DFT results

With r2SCAN+rVV10, we obtain for a Cd substitutional on Zn (site 1 of 4) in tetragonal Ir2AgZn9 in #123 (1 in 36) a density of states within about 0.4 eV of the Fermi energy of 0.276 states/eV per atom. Calculations on a neutral Zr vacancy in cubic ZrRhNiIn in #216 (32-atom cell, from the pure elements) with HSE06 (remark: doubtful: it includes the strain energy of another functional's geometry) yield an E_f of 3.51 eV. With GGA-PBEsol, we obtain for a Sn substitutional on vanadium in a sheet of PtV2S6 (1 in 6) a density of states within about 0.4 eV of the Fermi energy of 0.302 states/eV per atom. Calculations on rhombohedral KSnF3 in #148 with GGA-PBEsol yield a Debye characteristic temperature from elastic data of 180.6 K. Calculations on GdAlO3 perovskite in Pnma with LDA+U yield a maximum local spin moment of 6.862 μB. Measurements on it find an ordered moment of 6.1 μB (for Gd, below 0.83 of the Néel temperature, neutron diffraction). Calculations on Si substituting for Ge in Ru4Zn2GaGe in P4/mmm (1 in 4) with HSE06 (remark: doubtful: it includes the strain energy of another functional's geometry) yield a ΔE_sub of -0.79 eV. Calculations on Al substituting for Ga in Y3GaN in R-3m (1 in 7) with r²SCAN yield a ΔE_sub of 0.33 eV. Calculations on orthorhombic TlPbBr3 in #63 with GGA-PBEsol yield an E_f of -0.99 eV atom⁻¹. With GGA-PBEsol, we obtain for orthorhombic Mg2CaZnO4 in #25 an average distance d_avg from Ca to the 6 nearest atoms of 2.264 angstrom. Calculations on a Li substitutional on Zn (8-fold site) in orthorhombic Ca2Ag4Zn3Al in #21 (1 in 9) with r²SCAN yield a ΔE_sub of -0.05 eV. Calculations on a (110)-oriented surface of tetragonal MgCdSSe in #123 (16.3 Å film) with LDA (remark: doubtful: it includes the strain energy of another functional's geometry) yield a surface energy per unit area of 0.39 J/m2. Calculations on orthorhombic CdSn7O8 in #25 with r2SCAN-L yield a density of states within about 0.4 eV of the Fermi energy of 0.101 states/eV per atom. With WC, we obtain for a (100)-oriented surface of monoclinic Hf5C4N in #12 (14.1 Å film) a density of states within about 0.2 eV of the Fermi energy of 0.325 states/eV per atom. Calculations on a Li substitutional on As in tetragonal CdAs2 in #98 (1 in 16) with r²SCAN yield a ΔE_sub of 1.05 eV. With r2SCAN+rVV10+SOC, we obtain for a Sn substitutional on Al (next to 4 As) in rhombohedral Ga5Al2As6Sb in #160 (1 in 6) (remark: doubtful: it includes the strain energy of another functional's geometry) a ΔE_sub of 1.88 eV. With SevenNet-l3i5 (machine-learned potential), we obtain for a (110)-oriented surface of monoclinic Ag2In3 in #12 (9.0 Å film) a surface energy per unit area of 0.36 J/m2. With r²SCAN, we obtain for the (100) surface of YNi4Sn6 in I-42m (10.1 Å film) a mean nearest-neighbour distance of 2.552 angstrom, a vertical distance between the film's topmost and bottommost nuclei of 9.130 angstrom and a shortest interatomic distance of 2.394 angstrom. With HSE06, we obtain for the (100) surface of Rh2InSn in I4/mmm (6.5 Å film) a density of states within about 0.2 eV of the Fermi energy of 0.463 states/eV per atom. With HISS, we obtain for a (11-20)-oriented surface of trigonal Ir2InO6 in #162 (5.1 Å film) (remark: doubtful: this k-mesh is coarse for a metal) an electron affinity (EA) of 5.74 eV. Calculations on NiGaF6 in R-3 with GGA-PBEsol yield a net magnetization of 0.12 μB/atom. With TASK, we obtain for Pb substituting for Ga in CaMgGa2 in P4/mmm (1 in 16) a density of states within about 0.4 eV of the Fermi energy of 0.278 states/eV per atom. Calculations on monoclinic In2AlAs2Sb in #8 with WC (remark: doubtful: it includes the strain energy of another functional's geometry) yield an E_f of -0.19 eV atom⁻¹. Calculations on the (110) surface of Ir4Co in I4/m (12.6 Å film) with LDA yield a density of states within about 0.2 eV of the Fermi energy of 1.340 states/eV per atom, a spin polarization ratio near the Fermi energy of -8.61 % and a maximum local spin moment of 0.877 μB. With GGA-PBEsol, we obtain for a Ge substitutional on Ga in monoclinic SrCaPdGa in #5 (1 in 7) a ΔE_sub of -0.32 eV. With r²SCAN, we obtain for a neutral In interstitial in NaScIn2Cl6 in R3 (30-atom cell) a net spin magnetic moment per cell of 1 μB and a maximum local spin moment of 0.146 μB. Calculations on a Ge substitutional on Al in cubic Sr2AlNbO6 in #225 (1 in 4) with r²SCAN (remark: doubtful) yield a net spin magnetic moment per cell of 0.333 μB and a maximum local spin moment of 0.098 μB. Calculations on monoclinic Zn2Ge2P3As in #5 with SevenNet-l3i5+D3(BJ) (machine-learned potential) yield a mean atomic volume of 20.4 Å³/atom. Calculations on a Cl substitutional on Se (site 1 of 2) in monoclinic Cu2HgSnSSe3 in #8 (1 in 12) with r²SCAN yield a calculated HOMO-LUMO gap of 0.000 eV. With GGA-PBEsol, we obtain for neutral antisite Te on the Sn sublattice (next to 2 Sb, 2 Se and 2 Te) in orthorhombic Sn4Sb2TeSe in #42 (32-atom cell, from the pure elements) an E_f of 0.41 eV. Calculations on Cd substituting for Ag in Cs3Ag3P2 in R-3m (1 in 12) with r²SCAN yield a length of lattice vector a of 6.406 angstrom, a unit cell dimension c of 21.73 angstrom, a mean dopant-site bond length (CN = 2) of 2.460 angstrom and a lattice volume change on a per-atom basis of 0.189 %. With vdW-DF-cx, we obtain for a Hf substitutional on Ti (next to 12 Mn and 4 Ti) in trigonal Ti3Mn8Ga in #156 (1 in 9) (remark: doubtful: it includes the strain energy of another functional's geometry) a ΔE_sub of 0.14 eV. Calculations on a neutral O vacancy in trigonal MgAs2O6 in #162 (27-atom cell) with r²SCAN yield a calculated widest gap in the density of states around E_F of 2.167 eV and a calculated HOMO-LUMO gap of 2.167 eV.